According to collision-limit rate theory on r²SCAN-D4//ωB97X-D3(BJ), gas-phase ligand exchange between HfH(CH3O)3 and BH3 to form HfH2(CH3O)2 and BH2OCH3 (remark: not checked against measurements; no saddle was found, and the real rate may be far lower; the pair may be trapped as a complex) has an upper limit to log₁₀ k at 100 °C (high-pressure limit, k in cm³ molecule⁻¹ s⁻¹) of -12.2, an upper limit to log₁₀ k at 200 °C (high-pressure limit, k in cm³ molecule⁻¹ s⁻¹) of -11.2, an upper limit to log₁₀ k at 300 °C (high-pressure limit, k in cm³ molecule⁻¹ s⁻¹) of -10.5 and an upper limit to log₁₀ k at 400 °C (high-pressure limit, k in cm³ molecule⁻¹ s⁻¹) of -10.0. At the r²SCAN+rVV10 level, the band of the bend of OH bonded to Si (the higher in wavenumber of 2 such; one mode per cell) at the reacting site after the step O-Ru(C5H5)* + H2O + H2O → O-Ru(OH)* + CpH + H2O (earlier: RuCp2 binds at O-H and loses Cp as CpH) on hydroxylated α-cristobalite SiO2(101) (single silanols, 4.9 OH/nm²) (1.6 nm² cell) (remark: not checked against measurements; the product may have lower forms) shows an infrared intensity I_⊥ (per cell, field perpendicular to the surface plane) of 23 km/mol. At the r²SCAN+rVV10 level, Pca2₁ Hf0.5Zr0.5O2 ((101) film at -2% biaxial strain, one quasi-random Hf16Zr16O64 cell, uniform polarization reversal with oxygen crossing the cation planes, through Pbcm) (remark: not checked against measurements) shows a ΔE_sw (switching barrier) of 125.4 meV per formula unit, a spontaneous polarization P_s (half the switched charge along c) of 65.5 μC/cm² and an out-of-plane spontaneous polarization of 48.1 μC/cm². At the r²SCAN level, H_i defect in amorphous In-W oxide, cation ratio In:W = 14:1 (mean over O sites bonded to 3 In) (remark: a learned potential made the glass; not checked against measurements) shows an energy relative to the mean O site, charge state +1 of -0.30 eV. According to transition-state theory on r²SCAN+rVV10, the reaction Si-N + HCl → Si-Cl + H-N of one molecule with one Si-N bond in Si2N2O (amorphous) (at one 1.72 Å bond picked for a low transition state, with the attacked Si bonded to 1 O and 3 N, and the leaving N to 3 Si at angles of 87° and 122° to the bond) (remark: not checked against measurements; a learned potential made the glass; the highest of 2 saddles; the attacked bond doesn't fully break; no tunnelling or back reaction) has a log10 prefactor (s⁻¹, incl. ZPE term, 900 °C) of 13.1. According to HSE06 on r²SCAN geometries, an In atom (with a share of the trapped electrons; neighbours O at 2.11, 2.17, 2.40 and 2.42 Å; nearest metal Zn at 2.57 Å; 2.39 Å from the defect) at an O vacancy holding one H (charge -1; as H on metal; the missing O was bonded to 2 In and 2 Zn; nearest metals Zn at 1.7 Å, Zn at 1.9 Å, In at 2.4 Å, Zn at 2.5 Å and Ga at 3.2 Å) in amorphous indium gallium zinc oxide with an atomic ratio of In:Ga:Zn = 3:1:1 (remark: such values missed their lab check, which had only other elements; a learned potential made the glass; it may ionize in a larger cell; metals trap two of the electrons, and in HSE06 such forms are almost never as stable as charge +1; includes a lasting rearrangement of the glass; the sign means little, as η is near 1) has a C_Q(¹¹⁵In) of 368 MHz and an asymmetry parameter of the nuclear quadrupole interaction of 0.97. At the rev-vdW-DF2 level, a single Al atom adsorbed on free-standing puckered GeSe monolayer (remark: the same atoms are lower as another defect; its spin or shape changed in this method; such values missed their lab check) shows a transition level ε(0/1+) measured from the VBM of 0.89 eV, a transition level ε(0/1+) measured down from the CBM of 0.29 eV, an ε(+1/0) − E_vac of -3.82 eV, a transition level ε(1-/0) measured from the VBM of 0.68 eV, a transition level ε(1-/0) measured down from the CBM of 0.51 eV and an ε(0/-1) − E_vac of -4.03 eV. According to r²SCAN on r²SCAN+rVV10 geometries, a surface Cu atom (bonded to O; 3.2 Å below the adsorbate-free surface's top heavy atom; one of 6 alike) beside reacted AlMe3 (split into CH3Al (on O), CH3 (on O) and CH3CuO (with CuO from the slab, with no bond to the surface)) on bare (111) face of Cu2O (coverage 0.81 per nm²) (remark: another termination may be more stable; the surface is metastable, as it has a lower form; includes a rearrangement of the slab; other products may be lower) has a Bader charge on Cu in the ground state of 0.28 e, a Bader atomic charge q(Cu) in the core-hole final state, hole charge counted of 0.79 e and a range of initial-state Cu 2p3/2 core-level shifts among like atoms (max − min) of 0.30 eV. According to r²SCAN+rVV10, Be_Zn in sphalerite ZnTe has a Bader charge on Be for defect charge state q = 0 of 1.56 e. At the PBEsol ΔSCF on r²SCAN+rVV10 geometries level, an O atom (bonded to C, and to Ir of the surface) of intact adsorbed EtCOOH on 0.25 ML O(fcc)/Ir(111)-(2×2) (coverage 0.98 per nm²) (remark: not checked against measurements; at best metastable, as a reacted form is lower) shows a core-level O 1s binding-energy shift (relative to O bonded to C in gaseous EtCOOH, after adding the adsorbate-free surface's work function) of -0.30 eV. At the transition-state theory on rev-vdW-DF2//r²SCAN+rVV10 level, the etch step (*N)2(*NH)Si(NH2) + HF(g) + NH3(g) → (*N)2(*NH)SiF + NH3(g) + NH3(g) (HF replacing NH2, with NH3 as the proton's relay) on amorphous Si3N4 substrate covered with NH2 at 4.3 per nm² and NH at 4.3 per nm² (at the Si that starts bonded to N at 1.71, N at 1.71, N at 1.81 and N at 1.85 Å, whose 1.71 Å bond breaks, 1.16 nm² cell) (remark: r2SCAN+rVV10 missed its lab check on barriers; a proton is already shared or passed in the adsorbed state; its edge-sharing tetrahedra may be unusually reactive; one patch of a glass that a learned potential made; one site of one small amorphous model; the surface is metastable, as it has a lower form) shows a log base 10 of the per-second reaction rate constant of the adsorbed species at 25 °C of -6.0, a log base 10 of the per-second reaction rate constant of the adsorbed species at 250 °C of 2.4 and a log base 10 of the per-second reaction rate constant of the adsorbed species at 600 °C of 7.0. According to r²SCAN with half a core hole, the mean spectrum of 8 random O atoms in amorphous oxide of In and Zn in the atomic ratio 1:2 (defect-free, quenched sample 5, 1 eV broadening, energy scale calibrated to ZnO's measured peak) (remark: not checked against measurements; a learned potential made the glass) has a X-ray absorption cross-section σ at O K-edge peak 1 of 2 of 0.88 Mb and a maximum cross-section σ_max of O K-edge absorption peak 2 of 2 of 0.93 Mb. According to RPBE//rev-vdW-DF2, the reaction H2* → 2 H* on Ru/Si-terminated CsCl-type RuSi(110) precovered with 6.2 P per nm² (0.97 nm² cell) (remark: it binds differently on the clean surface) has a transition-state destabilisation relative to the clean surface, both energies referenced to the gas (positive = less stable) of 0.89 eV. At the transition-state theory on r²SCAN+rVV10 level, a Cu adatom on Ag(110) (remark: this method missed its lab check on barriers; the prefactor is assumed, and may be tenfold off) shows a k_ex per path, adatom ↔ surface atom (T = 25 °C) of 3.1e+07 s⁻¹, a k_ex per path, adatom ↔ surface atom (T = 100 °C) of 3e+08 s⁻¹, a k_ex per path, adatom ↔ surface atom (T = 250 °C) of 3.8e+09 s⁻¹ and a k_ex per path, adatom ↔ surface atom (T = 400 °C) of 1.6e+10 s⁻¹. At the HISS level, Au_C in diamond (C) (net spin 2 μB at charge +1 and 3 μB at charge 0) (remark: the spin is unsure) shows a mass-weighted structural difference ΔQ = (Σ m_i ΔR_i²)^½ between charge states +1 and 0 of 1.16 amu^½ Å and a largest single-atom relaxation between charge states +1 and 0 of 0.08 Å. At the r²SCAN level, diamond (Fd-3m) with 3.12% of the C atoms replaced by Sb (5.5×10²¹ cm⁻³) (periodic array of neutral dopants, at the undoped r2SCAN lattice, no spin-orbit coupling) (remark: not checked against measurements) shows a VBM shift upon doping, with host-core alignment of 0.254 eV, a valence-band-edge spectral weight after doping of 81 %, an atom-projected weight of Sb at the valence band edge E_V of 13 %, a doping-induced conduction band edge shift (aligned at the host cores) of -0.289 eV, a spectral weight retained by the conduction band edge of 90 % and a percentage contribution of antimony to the conduction band minimum (CBM) of 19 %.